We ran PET-OMat-S (machine-learned potential) on InB3P3As in No. 8 (under biaxial strain of +1% in the (001) plane) and found that its volume is 15.7 Å³ per atom.
We ran PET-OMat-S (machine-learned potential) on NiCo2Fe5 in No. 139 (under biaxial strain of -2% in the (001) plane) and found that its volume is 11.4 Å³ per atom.